Calculated properties

Compound & Case & Functional & Remark & Number of free electrons donated by each dopant atom \\
\hline
F-43m ZnTe containing 2.8×10²⁰ cm⁻³ of Al_Zn defects (1.56% of Zn sites) & periodic array of neutral dopants, at the undoped r2SCAN+rVV10 lattice, no spin-orbit coupling & DFT (r2SCAN) & not checked against measurements & 1 \\